Simulation summary

PBE+D3(BJ) gives WSTe (P-6m2) (remark: doubtful: the gap is so narrow that the bands may be crossed or inverted) a computed electronic band gap of 0.03 eV.

DFT (PBE) predicts that Cs2PbGeI6 (Fm-3m) has a computed E_g (direct) of 0.798 eV.